DFT results

Q: What does r2SCAN+rVV10 give for a C atom (bonded to 3 H and N; C-N 1.44 Å; one of 4 alike) of intact adsorbed Sn(NMe2)4 on bare (0001)-oriented ruthenium surface (adsorbed at a surface density of 0.99 × 10¹⁴ per cm²) (remark: partly dissociated, with a bond stretched by over 18%; at best metastable, as a reacted form is lower)?
A: The shortest C-H bond distance is 1.09 Å, the max. C-H bond distance is 1.11 Å and the Δz above the uppermost heavy atom of the adsorbate-free surface is 3.5 Å.

Task: estimate the r2SCAN+rVV10 result for a C atom (in C6H20AlN3; bonded to 3 H and N; C-N 1.45 Å; one of 2 alike) of reacted Al(NMe2)3 (turned into C6H20AlN3 (with H2 from the slab, on O)) on amorphous SiO2 with 4.1 OH groups/nm² (adsorbed at a surface density of 0.69 × 10¹⁴ per cm²) (remark: one small patch, and a learned potential made the glass; the surface is metastable, as it has a lower form; other products may be lower).
Answer: shortest C-H bond distance 1.09 Å, max. C-H bond distance 1.10 Å and Δz above the uppermost heavy atom of the adsorbate-free surface 1.8 Å

Task: estimate the r2SCAN+rVV10 result for a C atom (in C8H24N4Ta; bonded to 3 H and N; one of 8 alike) of reacted Ta(NMe2)5 (split into C8H24N4Ta (on Mo) and C2H6N (on Mo)) on bare (110)-oriented molybdenum surface (adsorbed at a surface density of 0.89 × 10¹⁴ per cm²) (remark: other products may be lower).
Answer: shortest C-H bond distance 1.09 Å, max. C-H bond distance 1.10 Å, interatomic distance between bonded C and N atoms 1.45 Å and Δz above the uppermost heavy atom of the adsorbate-free surface 5.3 Å